{"compound": "orthorhombic RhTmGe (101) surface", "space_group": "Pnma", "system": "Tm2Ge termination above Rh", "method": "r2SCAN meta-GGA", "surface energy [J m⁻²]": 1.32}